DFT results

Q: What does r2SCAN give for a Ga atom (bonded to 4 O; 2.88 Å from the defect) at interstitial H (charge +1; as a hydroxyl; nearest metals In at 2.3 Å, Ga at 2.4 Å, In at 2.5 Å, Ga at 2.6 Å and Ga at 2.9 Å) in a-InGaZnO4 (remark: such values missed their lab check; a learned potential made the glass)?
A: The gallium-71 quadrupolar coupling C_Q is -13.1 MHz and the EFG asymmetry parameter η is 0.72.